We ran r2SCAN meta-GGA on a copper dopant on a titanium site in anatase (titanium dioxide) (net spin 2 μB at charge -1 and 1 μB at charge -2) (remark: this method missed its lab check) and found that its (-1/-2) thermodynamic transition level above the valence band edge is 1.44 eV and its (-1/-2) thermodynamic transition level below the conduction band edge is 1.09 eV.

When an O atom (bonded to 1 Ga and 2 Zn; to 1 Ga and 3 Zn without the defect; 2.64 Å from the defect) at an O vacancy (charge +2; the missing O was bonded to 1 Ga and 3 Zn; nearest metals Ga at 2.0 Å, Zn at 2.1 Å, Zn at 2.6 Å, Zn at 2.7 Å and Ga at 3.2 Å) in amorphous Ga-Zn oxide (Ga:Zn = 1:5) is calculated with r2SCAN meta-GGA (remark: such values missed their lab check; a learned potential made the glass), the ¹⁷O quadrupolar coupling constant C_Q is 5.27 MHz and the electric field gradient asymmetry parameter is 0.23.

We ran RPBE on rescaled rev-vdW-DF2 geometries on ruthenium replacing one tantalum atom 0.9 Å below the nitrogen-terminated (10-11) face of ε-phase TaN (remark: the same calculation in rev-vdW-DF2 missed its lab check on pure metals) and found that its Ru-for-Ta substitution energy vs. solid ruthenium and tantalum is 1.97 eV and its segregation energy ΔE_seg referenced to a like site 3.3 Å beneath the surface (negative values favour this site) is -0.88 eV.

We ran r²SCAN+rVV10 on the etch step *InCl2 + Cl2(g) → *InCl2-Cl + Cl (on 1 As) (Cl2 splitting its Cl-Cl bond; once the site has reacted with 2 Cl2) on clean InAs(110) surface (1.57 nm² cell) (remark: not checked against measurements; a higher saddle may lie on the way; a lower path may exist; the saddle covers only a later part of the step; the saddle may be that of another motion) and found that its intrinsic activation energy (relative to the adsorbed reactant) is 0.42 eV and its saddle-point energy relative to the separated reactants is -0.22 eV.

When (Li, B)-codoped w-ZnO with Li on 4.17% and B on 4.17% of cation sites (stress-free, one quasi-random Zn44Li2B2O48 cell, lowest unconstrained path found for polarization reversal in 48 formula units) is calculated with DFT-LDA (remark: not checked against measurements), the switching barrier E_b is 62.0 meV per formula unit.

We ran PBEsol on r²SCAN geometries on an extra Cu atom in hydrogenated amorphous silicon carbide (SiC:H) with 42% H (charge +1, mean over cells) (remark: not checked against measurements; the glass is a bond-switching model) and found that its migration barrier over 10 Å from the lowest-energy site is 1.37 eV.

We ran PBEsol on HSE06 geometries on Ge on Ga's site next to interstitial F in wurtzite GaN (P63mc) (charge +1, spin 1/2, about C1 symmetry) (remark: this charge is never the stable one) and found that its net unpaired spin on all fluorine atoms combined is 0.08 electrons, its net unpaired spin on all gallium atoms combined is 0.01 electrons, its net unpaired spin on all germanium atoms combined is 0.00 electrons and its net unpaired spin on all nitrogen atoms combined is 0.91 electrons.

We ran PBEsol ΔSCF on r²SCAN+rVV10 geometries on an O atom (bonded to 2 Si of the surface; O-surface Si 1.62 to 1.63 Å) of reacted O3 (split into 2 × O (on Si) and O (on Ge and Si)) on Si0.5Ge0.5(100)-(2×1), with one Cl on each dimer atom (coverage 0.82 per nm²) (remark: one random arrangement of the alloy; other products may be lower) and found that its O 1s binding energy (referenced to the vacuum level of the adsorbate-free surface, calibrated to one measured line) is 537.11 eV.

When the interfacial O interstitial in the coincidence cell of tetragonal MoSi2(110) on N-terminated WC-type TaN(0001) (one solute atom per 0.71 nm², matched at 4:9 surface cells, rotated by 0.1°, TaN strained by 2.8% and 2.5%) is calculated with GGA-PBEsol (remark: the same calculation in r2SCAN missed its lab check; an idealized interface, with no sites tried inside the TaN; the fracture surfaces are metastable), the Δ(2γ_int) per solute atom in the Rice-Wang model, solute on the MoSi2 fracture surface (negative = embrittling) is -0.80 eV.

We ran harmonic transition-state theory on rev-vdW-DF2 on the reaction Ru(EtCp)2* → Ru(EtCp)* + (EtCp)* on Ru(10-15) precovered with 11.8 H per nm² (1.69 nm² cell) (remark: this method missed its lab check on clean surfaces' barriers; an adsorbate's ring lies on the surface, and has nearly left its metal; an adsorbed state may be short-lived; may be too fast, as any rise to the separated fragments isn't counted) and found that its log10(k_f/s⁻¹) at 200 °C is 7.1, its log10(k_f/s⁻¹) at 300 °C is 8.2 and its log10(k_f/s⁻¹) at 400 °C is 8.9.

When monoclinic (P21/c) Hf0.5Zr0.5O2 with La on 6.25% of the cation sites, Y on 6.25% of the cation sites and compensating vacancies on 3.12% of the O sites (stress-free, one quasi-random Hf14Zr14La2Y2O62 cell) is calculated with r²SCAN+rVV10 (remark: not checked against measurements), the B_VRH is 166 GPa and the VRH shear modulus is 87 GPa.

We ran rev-vdW-DF2//r²SCAN+rVV10 on the reaction O-H* + NbCl5 → O-NbCl4* + HCl (first ligand exchange) on hydroxylated monoclinic HfO2(-111), with 2.3 terminal OH and 2.3 bridging OH per nm² (1.31 nm² cell) (remark: not checked against measurements; a surface atom is also pulled from its site; other bonds change too) and found that its net energy change from isolated reactants to isolated products is -1.35 eV and its E_des of the gas-phase product is 0.63 eV.

We ran BEEF-vdW on rev-vdW-DF2 geometries on an ordered monolayer of the phosphonic acid C6H2F5O3P (R-PO(OH)2 → RPO3H* + H*, R = pentafluorophenyl, H* on a surface anion) on uncoated wurtzite-phase ZnO (10-10) (2.98 molecules per nm², 1 per cell) (remark: not checked against measurements) and found that its ΔE_rxn per molecule (vs uncoated surface + gas, negative if favourable) is -3.27 eV.

We ran DLPNO-CCSD(T)/CBS//B3LYP-D4 plus ωB97M-V/SMD solvation on the aqueous reaction CH3C(O)OOH + H10Si5 (SMILES [SiH2]1[SiH2][SiH2][SiH2][SiH2]1) → CH3COOH + H10OSi5 (SMILES O1[SiH2][SiH2][SiH2][SiH2][SiH2]1) (undissociated molecules at 1 mol/L in pure water, no explicit solvent) (remark: checked against only a few measurements) and found that its change in Gibbs energy on reaction at 25 °C is -495.0 kJ mol⁻¹.

When an O interstitial near where Al2O3 meets the (0001) face of GaN (3.2 Å into the GaN from interface 1, the Ga face, (0001), of GaN against Al2O3, bonded to 4 Ga at charge +2, bonded to 2 Ga + 1 N at charge 0) is calculated with HSE06 hybrid DFT (remark: one site in one model; a metastable level; includes a wider rearrangement of the stack; the defect moves or rebonds away from this site; this method missed its lab check; includes rebonding), the E_T,vert(+2→+1) − E_V(GaN) is 2.29 eV, the relaxation energy after the vertical transition from charge +2 to +1 is 1.00 eV, the E_T,vert(+1→+2) − E_V(GaN) is 0.15 eV, the relaxation energy after the vertical transition from charge +1 to +2 is 1.15 eV and the ΔQ (+2/+1) is 3.8 amu^½ Å.

When a defect pair of a boron dopant on a silicon site and antisite oxygen on the nitrogen sublattice in sinoite (disilicon dinitride oxide) (charge -1, spin 1/2, about C1 symmetry, nucleus: Si with 1 O at 1.64 Å, 3 N at 1.71 to 1.78 Å and 1 B at 2.27 Å, 2.27 Å from the atom with the most spin) is calculated with r²SCAN on HSE06 geometries (remark: this charge is never the stable one), the site spin magnetisation (Voronoi-cell integration) is 0.110 electrons.

When an extra Ir atom in hydrogenated amorphous silicon carbonitride (SiCN:H) with 21% H (charge +1, Fermi level at mid-gap, mean over cells' lowest sites) is calculated with DD-PBE0 on r²SCAN geometries (remark: not checked against measurements; the glass is a bond-switching model; the guest binds to a flaw of the glass in some cells), the solution energy relative to a free Ir atom is -6.75 eV.

We ran rev-vdW-DF2 on r²SCAN+rVV10 geometries on one Ne atom in amorphous-phase Al2SiO5 (at one cell's lowest site, centred 2.62 Å from the nearest atom of the undisturbed glass, closest contact Ne to O 2.66 Å) (remark: not checked against measurements; a learned potential made the glass) and found that its dissolution energy (referenced to the free gas, negative if favorable) is 0.01 eV.

We ran ωB97X-D3(BJ) on the gas-phase protolysis W((CH3)3CN)2(N(CH3)2)2 + CH3OH → W((CH3)3CN)2(N(CH3)2)(CH3O) + HN(CH3)2 and found that its entropy of the singlet transition state relative to the separated reactants at 298 K and 1 bar is -192.2 J/(mol K) and its ZPVE term in the enthalpy barrier for the singlet channel with respect to infinitely separated reactants is -0.2 kJ mol⁻¹.

We ran r2SCAN meta-GGA on a substrate-free layer, 1.14 nm thick, parallel to the (110) plane of copper (Cu) (Fm-3m, #225) (9 atomic layers, with 5.5 O atoms/nm² adsorbed in an ordered layer on the top face) (remark: not checked against measurements) and found that its adsorption energy per O atom relative to ½ O2 (negative = bound, no ZPE) is -1.71 eV.

When F-43m BP containing 6.7×10²⁰ cm⁻³ of Si_B defects (1.56% of B sites) (periodic array of neutral dopants, at the undoped r2SCAN lattice, no spin-orbit coupling) is calculated with TASK on r²SCAN geometries (remark: not checked against measurements), the electron–dopant scattering potential (rms matrix element × cell volume) for states 0.69 Å⁻¹ apart and 0.04 eV from the band edge is 15 eV Å³.

When an indium dopant on a nitrogen site in tungsten mononitride (WN) (Pm-3m, #221) is calculated with PBEsol on r²SCAN geometries (remark: not checked against measurements), the solution energy of In relative to bulk In and N2 is 5.60 eV.

We ran RPBE ΔSCF on r²SCAN+rVV10 geometries on an Al atom (bonded to C and 2 Cl, and to Si of the surface) of intact adsorbed AlMeCl2 on bare (010) surface of NiSi (space group Pnma, b < a and b < c) (coverage 0.89 per nm²) (remark: not checked against measurements; the thin slab distorts; the surface is metastable, as it has a lower form; at best metastable, as a reacted form is lower) and found that its core-level Al 2p3/2 binding-energy shift (relative to Al bonded to C and 2 Cl in gaseous AlMeCl2, after adding the adsorbate-free surface's work function) is -3.31 eV.

We ran HSE06 hybrid DFT on H_i point defect near the interface of a-ZrO2 on a-Al2O3 (4.2 Å into the amorphous ZrO2 from interface 2, bonded to 1 O at charge +1, bonded to 2 Zr at charge -2) (remark: one site in one model) and found that its total spin magnetic moment (q = -1) is 0.00 Bohr magnetons, its minimum bond length at the H atom (H–Zr bond), charge state -1 is 1.975 angstrom and its IAO partial charge on H (charge state -1) is -0.27 e.

We ran PBEsol on rescaled r²SCAN geometries on one Br atom captured by the V monovacancy in vanadium disilicide (VSi2) (P6_222, #180) (Br next to 4 V and 8 Si, one Si atom moved from its own site to a site of V, including the vacancy's formation, Br taken from Br2 gas, removed V referred to the pure element) (remark: not checked against measurements) and found that its E_sol (no ZPE) is 6.52 eV and its solution energy E_sol with r²SCAN ZPE is 6.55 eV.

We ran rev-vdW-DF2 on atomic Cl on AlCl-precovered (5.9 nm⁻²) Al/Rh-terminated RhAl(110) (1.01 nm² cell) (remark: this method missed its lab check on clean surfaces; an adsorbed state may be short-lived) and found that its binding energy to the surface (negative if bound) is -2.99 eV and its adsorption energy relative to that on the clean surface (positive = destabilized) is 0.55 eV.

We ran r2SCAN meta-GGA on a V_O–H complex near the o-HfO2(100)/a-SiO2 interface (0.3 Å into the orthorhombic HfO2 from interface 1) (remark: one site in one model; the passivant doesn't stay bonded at the defect; its depth differs with its charge; not checked against measurements) and found that its binding energy (positive if bound) relative to interstitial H 6.4 Å into the amorphous SiO2 (Fermi level at the VBM of orthorhombic HfO2) is 1.13 eV and its binding energy (positive if bound) relative to interstitial H 6.4 Å into the amorphous SiO2 (Fermi level at mid-gap of orthorhombic HfO2) is 1.13 eV.

We ran HSE06 hybrid DFT on Ba on In's site in InAl3P4 (P-43m) (an ordered alloy) (remark: a charge may not be stable; the host's gap may be too narrow; not checked against measurements) and found that its (+1/0) thermodynamic transition level above the valence band edge is 0.78 eV, its donor ionization energy (+1/0) is 1.62 eV, its acceptor ionization energy (0/-1) is 0.99 eV and its (0/-1) thermodynamic transition level below the conduction band edge is 1.42 eV.

We ran LAK on r²SCAN geometries on a Ga atom (bonded to 4 O at 1.81 to 1.87 Å) (the higher in coupling of 2 such) in amorphous In-Ga oxide (In:Ga = 1:5) (defect-free, quenched sample 6) (remark: such values missed their lab check; a learned potential made the glass) and found that its quadrupole interaction constant C_Q of the ⁷¹Ga nucleus is -14.5 MHz.

We ran TASK on In-site Al near the a-Al2O3/a-In3GaZn2O8 interface (0.1 Å into the amorphous Al2O3 from interface 1, at a site bonded to 5 O) (remark: one site in one model; one charge is only metastable; the glass itself may hold the carrier; involves a charge at which the stack's own anions bond to each other; the same calculation in HSE06 missed its lab check) and found that its E_t − E_v (+2/+1), a-In3GaZn2O8 is -0.20 eV and its E_t − E_v (+2/0), a-In3GaZn2O8 is -0.23 eV.

When the P63mc phase of ZnO incorporating 1.2×10²¹ Ce atoms per cm³ in place of 2.78% of its Zn atoms (periodic array of neutral dopants, at the undoped r2SCAN lattice, site symmetry m, no spin-orbit coupling) is calculated with HSE06 on r²SCAN geometries (remark: not checked against measurements; another form is close in energy, and other methods may prefer it), the Fermi energy measured from the bottom of the conduction band is 1.148 eV.

We ran LC-ωPBE-D3(BJ)/SMD//B3LYP-D4 on the scission by aqueous HF2⁻ of the Hf–N bond in a Hf(OH)3-NHHf(OH)3 cluster modeling the oxidized surface of hafnium nitride (3 further explicit waters, etchant at 1 mol/L, a path on which the metal first binds the new group) (remark: this method missed its lab check; the change with temperature is unreliable; rough, as its top isn't a saddle; the metal has fewer neighbors than in many solids, so may react far more easily than its film; the metal may hold too few waters; ωB97M-V's barriers on metals are below measured ones; forms with a further bridge, which can be much lower, were left out) and found that its log10(k_Eyring/s⁻¹) per bond at 80 °C with 1 mol/L etchant is 2.5.